DFT results

Compound  Space group  System  Functional  Remark  Result
α-Al2O3  R-3c  P on O's site, net spin 0 μB at charge +1 and 1 μB at charge 0  r2SCAN  a lower electronic state was found; such values missed their lab check  PL FWHM (0 K, electron capture, initial charge +1) 0.83 eV; luminescence band width at 0 K for capture of a hole by the defect with charge 0 0.55 eV
hafnium dioxide  Pca21  substitutional fluorine impurity at the oxygen site, oxygen site having 3 hafnium neighbours, mean distance 2.10 Å, excess of spin-up over spin-down worth 1 μB at charge 0 and 0 μB at charge -1, charge 0 relaxed to a metastable form  HISS  one charge is never the lowest (negative U); such values missed their lab check  luminescence band width at 0 K for capture of a hole by the defect with charge -1 0.49 eV
4H-SiC  P63mc  vacancy of Si, on the quasi-cubic site of Si, net spin 3 μB at charge -1 and 2 μB at charge -2, in a metastable form at charge -1  r2SCAN  such values missed their lab check  luminescence band width at 0 K for capture of a hole by the defect with charge -2 0.36 eV
quartz (silicon(IV) oxide)  P3221  substitutional rhenium impurity at the silicon site, total magnetic moment 1 μB for q = 0 and 2 μB for q = -1, metastable configuration at q = -1  r2SCAN  such values missed their lab check  luminescence band width at 0 K for capture of a hole by the defect with charge -1 0.62 eV
wurtzite AlN  P63mc  Ge on N's site, net spin 1 μB at charge 0 and 0 μB at charge -1  HISS  such values missed their lab check  PL FWHM (0 K, electron capture, initial charge 0) 0.51 eV; luminescence band width at 0 K for capture of a hole by the defect with charge -1 0.51 eV
diamond cubic elemental silicon  -  gold–hydrogen complex (Au_Si–H_i), M_tot = 1 μ_B at q = -1, M_tot = 0 μ_B at q = -2  HISS  such values missed their lab check  luminescence band width at 0 K for capture of a hole by the defect with charge -2 0.11 eV
HfZrO4  Pc  W on Hf's site, net spin 1 μB at charge -3 and 0 μB at charge -4  DD-r2SCAN  the host also self-traps holes; such values missed their lab check  luminescence band width at 0 K for capture of a hole by the defect with charge -4 0.41 eV
zinc-blende SiGe  F-43m  substitutional sulfur impurity at the silicon site, atomically ordered alloy, net magnetization 0 μB/cell (q = +2), 1 μB/cell (q = +1)  HSE06  such values missed their lab check  PL FWHM (0 K, electron capture, initial charge +2) 0.07 eV; luminescence band width at 0 K for capture of a hole by the defect with charge +1 0.07 eV